| Compound | Symmetry | Case | Functional | Remark | Result |
|---|---|---|---|---|---|
| wurtzite CdS | P63mc | interstitial Mg | DD-RSH-CAM + a hydrogenic model with r2SCAN's band mass | a lower state may be missing; this method missed its lab check | charge-state transition level (2+/+) referenced to the VBM 2.69 eV; charge-state transition level (2+/+) under the CBM 0.12 eV; charge-state transition level (+/0) referenced to the VBM 2.78 eV; charge-state transition level (+/0) under the CBM 0.03 eV |
| dicobalt hexacarbonyl tert-butylacetylene adsorbed on α-cristobalite SiO2(101) with 4.9 single silanols per nm² | - | coverage 0.61 per nm², intact | ωB97M-V//r2SCAN+rVV10 | the same calculation in r2SCAN+rVV10 missed its lab check | electronic adsorption energy ΔE_ads, exothermic negative -0.88 eV |
| amorphous mixed oxide of indium, gallium and zinc in the atomic proportions 2:2:1 | - | O atom (neighbours Ga at 1.81 Å (which has 4 O), Zn at 2.00 Å (5 O), In at 2.16 Å (5 O); 2.41 Å from the defect) at interstitial H (charge -1; as H on metal; nearest metals Zn at 1.6 Å, In at 2.1 Å, Ga at 2.7 Å, In at 2.8 Å and In at 3.3 Å) | LAK on r2SCAN geometries | such values missed their lab check; a learned potential made the glass; usually not the lowest form at this charge; includes a lasting rearrangement of the glass | oxygen-17 quadrupolar coupling C_Q -4.30 MHz; electric-field-gradient (EFG) asymmetry η 0.24 |
| pristine W(110) | - | butylamine adsorbed, A = 1.13 nm² per cell | r2SCAN+rVV10 | - | adsorption-induced change in cell dipole moment, positive with the positive end outward 0.71 e Å; adsorbate-induced work function shift -1.15 eV; zero-point energy (ZPE) contribution to the adsorption energy 0.03 eV; harmonic adsorption entropy at 250 °C and 1 bar -188 J/(mol K) |
| pseudomorphic Co film on Rh(110) | - | 3-monolayer film | r2SCAN+rVV10 | the slab's magnetism may be an artefact; two layers have merged into one denser, buckled layer | work function, φ 4.82 eV; shortest adlayer–Rh(substrate) interatomic distance, first adlayer 2.49 Å; Bader partial charge per atom in the first layer 0.22 e; layer-resolved Hirshfeld spin moment per atom of the top layer, absolute value 2.02 Bohr magnetons; top-layer d-band center, εd − EF -1.96 eV |
| gas-phase dissociation GaHEt → GaEt + H | - | - | B2GP-PLYP-D3(BJ)//ωB97X-D3(BJ) | not checked against measurements | BDE at 0 K 1.60 eV |
| Cu | No. 225 | pair of substitutional In and Pt atoms on the Cu sublattice, periodic simulation cell of 108 sites | r²SCAN | this method missed its lab check on indium's pairs in Cu and Ag | binding energy of the lowest-energy configuration found (positive = attractive) 0.036 eV |
| an interstitial O2 molecule in amorphous In-Zn oxide (In:Zn = 2:1) | - | - | DD-PBE0 | a learned potential made the glass; not checked against measurements, and a related check on crystals missed | standard deviation over sites beside voids of the effective correlation energy U 0.48 eV |
| clean p(2×2)-reconstructed Si(100) surface with asymmetric (buckled) dimers after uptake of 16.9 F atoms/nm² | - | removal of one surface atom as SiF2(g), surface area of 1.18 nm² per cell | r2SCAN+rVV10 | not checked against measurements; a rebuilt layer, which a real surface needn't reach; an upper bound | E_removal (easiest site found, any ligands from the surface) 2.16 eV |
| amorphous Si3N4 surface with 4.3 NH2 nm⁻² and 4.3 NH nm⁻² | - | reaction N-H* + SiMe2(nOct)(NMe2) → N-SiMe2(nOct)* + HNMe2 (SiMe2(nOct)(NMe2) = (dimethylamino)dimethyl(octyl)silane), A = 2.33 nm² per cell | optB88-vdW//r2SCAN+rVV10 | not checked against measurements; its edge-sharing tetrahedra may be unusually reactive; one patch of a glass that a learned potential made; the slab has a lower form | energy of the adsorbed products relative to the separated reactants -1.65 eV; overall energy change of reaction from isolated reactants to isolated products -1.03 eV; byproduct desorption energy, E_des 0.62 eV |
| the gas-phase dissociative electron attachment e⁻ + Mo(CO)(N2) → Mo(N2)⁻ + CO | - | - | ωB97M-V//ωB97X-D3(BJ) | not checked against measurements; a ground state's spin is unsure | thermodynamic threshold (T = 0 K) 0.30 eV |
| pair of neutral Ar and As atoms in vacuum | - | lowest electronic state found, unrestricted calculation | scalar-relativistic r2SCAN | - | spin-squared expectation value ⟨S²⟩ at 1.1 Å 0.76; spin-squared expectation value ⟨S²⟩ at 1.2 Å 0.76; spin-squared expectation value ⟨S²⟩ at 1.3 Å 0.76; spin-squared expectation value ⟨S²⟩ at 1.4 Å 0.76; spin-squared expectation value ⟨S²⟩ at 1.5 Å 0.76; spin-squared expectation value ⟨S²⟩ at 1.6 Å 0.76 |
| SiHN(CH3)2(ads) → SiN(CH3)2(ads) + H(ads) on the Mo(111) surface | - | - | optB88-vdW//rev-vdW-DF2 | the same calculation in rev-vdW-DF2 missed its lab check | energy barrier for the surface reaction from the adsorbed initial state 0.19 eV |
| C49 ZrSi2(001) with a flat, clean surface | - | primitive surface mesh | r2SCAN + Boltzmann transport | this method missed its lab check on pure metals | surface diffuseness 1 − p (0 = fully specular) 0.298; surface-scattering contribution to the resistivity–thickness product per surface, thick-film limit, averaged over current directions 20.36 μΩ cm nm; surface-scattering contribution to the resistivity–thickness product per surface, thick-film limit, current along [100] 25.29 μΩ cm nm; surface-scattering contribution to the resistivity–thickness product per surface, thick-film limit, current along [010] 15.42 μΩ cm nm; non-specularity 1 − p of electron scattering, unrelaxed geometry (0 if specular) 0.286; resistivity increase due to surface scattering times film thickness, per surface, for thick films with specularity set to zero 68.40 μΩ cm nm |
| amorphous mixed oxide of indium, gallium and zinc in the atomic proportions 2:3:1 | - | Zn atom (neighbours O at 1.93, 1.96, 1.99 and 2.05 Å; nearest metal Ga at 2.98 Å), defect-free, melt-quenched sample 2 | r2SCAN ΔSCF | not checked against measurements; a learned potential made the glass | ΔBE(Zn 2p) relative to the Zn mean in the defect-free film 0.15 eV |
| TiN(001)/monoclinic HfO2(010)/TiN(001) capacitor with excess oxygen (7.5 atoms/nm²) | - | O atom (bonded to 3 Hf at 1.99 to 2.23 Å; 2.2 Å from the defect's centre; 3.8 Å into the monoclinic HfO2(010) from the electrode's outer plane) at an O vacancy (1.6 Å into the monoclinic HfO2(010) from the electrode's outer plane) in a stack | LAK ΔSCF on r2SCAN geometries | atoms' shifts narrowly missed their lab check; one small model of the interface; a lower structure may be missing; the shift's zero is unsure by a few tenths of an eV | oxygen 1s core-electron binding energy relative to its average between 3 and 5.5 Å from the metal in defect-free monoclinic HfO2(010) 0.37 eV |
| NiSi | No. 62 | MnP-type, b < a < c, uniaxial tension along [110], all other stress components relaxed | RPBE | not well converged with the k-mesh, so an early peak may not be real | true stress in tension at 8.1% strain 13.0 GPa; true stress in tension at 8.8% strain 13.5 GPa; true stress in tension at 10% strain 14.5 GPa; true stress in tension at 11.2% strain 15.7 GPa; true stress in tension at 12.5% strain 16.5 GPa; true stress in tension at 15% strain 17.3 GPa |
| CHCHCHC adsorbate on a Si/Ti-terminated (131) slab of C54-type TiSi2 (bulk axes a < b < c) | - | - | rev-vdW-DF2 | this method missed its lab check | E_f (vs. CH4(g), H2(g)) 3.51 eV |
| rock-salt MgO with 8 Ca for Mg in 16 formula units | - | one quasi-random cell, stress-free, space group P1, pseudocubic axes a ≤ b ≤ c, single domain at 0 K and fixed strain | r2SCAN+rVV10 with PBEsol's Born charges and ε∞ | this method missed its lab check; a very soft mode makes the permittivity uncertain along one axis; r2SCAN+rVV10 misses the rise in permittivity seen in real (Be,Mg)O films | average static dielectric constant 27.2; total (electronic + ionic) dielectric constant along a 31.9; static κ along the b axis 23.1; static dielectric tensor component εcc 26.6 |
| gas-phase reaction PdCl2(PMe3)2 → PdCl2(PMe3) + PMe3 | - | - | ωB97M-V//PBE0-D3(BJ) | not checked against measurements | bond dissociation enthalpy, ΔH_298 171.2 kJ mol⁻¹; ΔG (298 K, 1 bar) 118 kJ mol⁻¹; ΔG (500 K, 1 bar) 81 kJ mol⁻¹; ΔG (700 K, 1 bar) 43 kJ mol⁻¹ |
| the reaction BH2OC(CF3)(CHC(CF3)(O))* → hfac* + BH2* on Rh(211) | - | hfac: hexafluoroacetylacetonate | rev-vdW-DF2 | this method missed its lab check | energy barrier for the surface reaction from the adsorbed initial state 1.25 eV; transition-state energy relative to the gas-phase reactant -1.63 eV |
| AbA BaC-stacked antiparallel heterobilayer of PtS2 on H-MoTe2 | - | stacking listed bottom to top, anions in uppercase, layers strained to a common in-plane lattice constant | rev-vdW-DF2 with spin-orbit coupling | not checked against measurements | valence band maximum at the K point with respect to the top-surface vacuum level -5.339 eV; layer-projected weight of the valence band maximum (VBM) on layer 1 from the bottom 98 %; layer-projected weight of the valence band maximum (VBM) on layer 2 from the bottom 2 %; conduction band edge at a fraction 0.70 of the path from Γ to K with respect to the vacuum level above the slab -4.833 eV; fraction of the CBM state localized on layer 1 from the bottom 11 %; fraction of the CBM state localized on layer 2 from the bottom 89 % |
| the aqueous cleavage of the Si-H bond of Si(OSiH3)(SiH3)2-H (a cluster model of silicon's native oxide) by water | - | 3 further explicit waters, in pure water, associative path | ωB97M-V/SMD//B3LYP-D4 | this method missed its lab check | ΔG‡(25 °C, largest rise from reactants or any earlier minimum) 93.9 kJ mol⁻¹; log10 of the Eyring rate constant per bond (s⁻¹) in pure water at 25 °C -3.7 |
| gaseous GaCl2(NEtMe) | - | name: dichloro(ethylmethylamido)gallium | PBE0-D3(BJ)//ωB97X-D3(BJ) | not checked against measurements | adiabatic ionization energy (AIE) 8.11 eV; electron affinity E(optimized neutral) − E(optimized anion) 1.21 eV; vertical detachment energy of the anion 2.29 eV |